crystal; space group; case; theory; remark; result; experiment
GaIn₃SSe₃; -; substitutional Pb on the In site (next to 1 In and 3 Se) in a sheet, x_Pb = 16.7%; PBE; doubtful; work function φ 4.54 eV; -
HfO₆Ta₂; P3̄m1; (112̄0) surface, slab thickness = 7.2 Å; PBEsol; -; calculated band gap 0.27 eV; -
wurtzite AlAs; P6₃mc; substitutional Ge on the Al site, 1/18 substitution; PBEsol; -; "a 4.023 Å; length of lattice vector c 6.567 Å; mean distance between the dopant and its 4 nearest neighbours 2.517 Å; ΔV_atom/V_atom 0.416 %"; -
zinc-blende InP; -; -; GFN1-xTB (tight binding); -; "polycrystalline P-wave velocity 4.716 km/s; shear sound speed (polycrystalline) 2.331 km/s; Debye temperature (elastic) 260.8 K"; longitudinal speed of sound 5.13 km/s, transverse speed of sound 3.1 km/s (zincblende, 300 K), Debye temperature 321 K (zincblende, 300 K)
ferroelectric LiNbO₃; -; -; HSE06@PBE; -; calculated band gap 5.46 eV; band gap 4.0 eV (approximate value)
GeHfO₈Ti₂; I4̄m2; -; WC; -; mh* (harmonic average over directions) 1.891 m₀; -
MnSe₅Zn₄; R3m; (112̄0) surface, slab thickness = 4.1 Å; r2SCAN; -; largest local spin magnetic moment μ_spin 4.306 Bohr magnetons; -
Cd₂Mg₃O₆Zn; P1; -; MACE-MPA-0 (machine-learned potential); -; atomic volume 13.7 Å³/atom; -